Calculated properties

[r2SCAN+rVV10] low-density amorphous SiO2 network, one CH4 molecule, at one cell's lowest site, centred 3.45 Å from the nearest atom of the undisturbed glass, closest contact H to O 2.72 Å, at rest (remark: the glass is a bond-switching model): highest harmonic vibrational wavenumber of the guest in the rigid glass = 3140 1/cm, 2nd highest harmonic eigenfrequency of the guest with the glass immobilised = 3130 1/cm, harmonic vibrational frequency of the guest's 3rd highest mode with the glass atoms frozen = 3120 1/cm, harmonic wavenumber ν̃ of the 4th highest guest mode in a rigid glass matrix = 3010 1/cm, harmonic wavenumber ν̃ of the 5th highest guest mode in a rigid glass matrix = 1540 1/cm, harmonic wavenumber ν̃ of the 6th highest guest mode in a rigid glass matrix = 1540 1/cm
[r2SCAN+rVV10] porous OSG (SiCOH) network of composition Si27C18O45H54 with three Si atoms for every two methyl groups, one HCl molecule, at one cell's bottleneck, centred 3.18 Å from the nearest atom of the undisturbed glass, closest contact H to H 2.12 Å, at the transition state (remark: the glass is a bond-switching model; the top is approximate, as no saddle converged): highest harmonic vibrational wavenumber of the guest in the rigid glass = 2870 1/cm, 2nd highest harmonic eigenfrequency of the guest with the glass immobilised = 240 1/cm, harmonic vibrational frequency of the guest's 3rd highest mode with the glass atoms frozen = 190 1/cm, harmonic wavenumber ν̃ of the 4th highest guest mode in a rigid glass matrix = 70 1/cm, harmonic wavenumber ν̃ of the 5th highest guest mode in a rigid glass matrix = 30 1/cm